Computed values

B<sub>3</sub>Mo<sub>8</sub> (#75) by r²SCAN → net magnetic moment μ 0.00 μ_B/atom
Cu<sub>2</sub>Rb<sub>2</sub>Te<sub>4</sub>Ti (#132) by r2SCAN+rVV10 → net magnetic moment μ 0.00 μ_B/atom
AlNa<sub>3</sub>Nb<sub>2</sub>O<sub>6</sub> (#166) by r²SCAN → net magnetic moment μ 0.00 μ_B/atom
Sr3SiO5 (P4/ncc) by r2SCAN0 → net magnetic moment μ 0.00 μ_B/atom
wurtzite-derived N<sub>2</sub>SiZn by r²SCAN → net magnetic moment μ 0.00 μ_B/atom
ordered Cd<sub>0.5</sub>Zn<sub>0.5</sub>O (#156) by HSE06 → net magnetic moment μ 0.00 μ_B/atom
RhY<sub>3</sub> (#62) by r²SCAN → net magnetic moment μ 0.13 μ_B/atom
Ruddlesden-Popper Hf<sub>2</sub>O<sub>7</sub>Sr<sub>3</sub> (#36) by HSE06 → net magnetic moment μ 0.00 μ_B/atom
P<sub>2</sub>Si<sub>7</sub>Zn (#119) by HSE06 → net magnetic moment μ 0.00 μ_B/atom
FePtO2 (R-3m) by r2SCANh (remark: the magnetic order is undecided) → net magnetic moment μ 0.00 μ_B/atom
Co<sub>3</sub>LaO<sub>6</sub> (#12) by r²SCAN → net magnetic moment μ 0.00 μ_B/atom
Bi<sub>3</sub>K<sub>8</sub>O<sub>24</sub>Ta<sub>5</sub> (#166) by HSE06 → net magnetic moment μ 0.00 μ_B/atom
GeSbSe<sub>3</sub> (#148) by HSE06+D3 → net magnetic moment μ 0.00 μ_B/atom
C<sub>3</sub>Si (#62) by r²SCAN → net magnetic moment μ 0.00 μ_B/atom
Mg3B4O (P-3m1) by r²SCAN → net magnetic moment μ 0.00 μ_B/atom
AgLuS<sub>2</sub> (#109) by r2SCAN+rVV10 → net magnetic moment μ 0.00 μ_B/atom
Ni<sub>3</sub>O<sub>7</sub>Rb<sub>2</sub> (#2) by r2SCAN+U+rVV10 → net magnetic moment μ 0.00 μ_B/atom
S<sub>2</sub>Zr<sub>9</sub> (#14) by GGA-PBEsol → net magnetic moment μ 0.00 μ_B/atom
delafossite CuInO2 (R-3m) by HSE06 → net magnetic moment μ 0.00 μ_B/atom
ordered In<sub>0.5</sub>Ga<sub>0.125</sub>Al<sub>0.375</sub>TeI<sub>0.5</sub>Br<sub>0.5</sub> (#156) by r2SCAN+rVV10 → net magnetic moment μ 0.00 μ_B/atom
CsMo<sub>3</sub>Ni<sub>2</sub>O<sub>12</sub>Tl (#198) by r2SCAN+U (remark: the magnetic order is undecided) → net magnetic moment μ 0.00 μ_B/atom
ordered Ba<sub>0.5</sub>Sr<sub>0.5</sub>Te (#166) by r²SCAN → net magnetic moment μ 0.00 μ_B/atom
BaLa<sub>2</sub>S<sub>5</sub>Zn (#140) by r²SCAN → net magnetic moment μ 0.00 μ_B/atom
Ge<sub>2</sub>Nb<sub>9</sub>Sb (#165) by r²SCAN → net magnetic moment μ 0.00 μ_B/atom
Ag<sub>8</sub>Ba (#63) by r²SCAN → net magnetic moment μ 0.00 μ_B/atom
GeIORb<sub>2</sub>S<sub>3</sub>Sb (#4) by r2SCAN+rVV10 → net magnetic moment μ 0.00 μ_B/atom
S<sub>2</sub>SnTa (#187) by r²SCAN → net magnetic moment μ 0.00 μ_B/atom
GaNbO<sub>8</sub>Zr<sub>2</sub> (#121) by r²SCAN → net magnetic moment μ 0.00 μ_B/atom
CdGeSe<sub>2</sub>Sn<sub>2</sub>Te<sub>3</sub>Zn (#156) by r²SCAN → net magnetic moment μ 0.00 μ_B/atom
scheelite-type BaO<sub>4</sub>W (#88) by r2SCAN+U → net magnetic moment μ 0.00 μ_B/atom
Cu<sub>3</sub>Na<sub>2</sub>O<sub>12</sub>Se<sub>4</sub> (#2) by r2SCAN+U (remark: the magnetic order is undecided) → net magnetic moment μ 0.05 μ_B/atom
Bi<sub>2</sub>CaLi<sub>2</sub>Na<sub>2</sub> (#166) by HSE06+D3 → net magnetic moment μ 0.00 μ_B/atom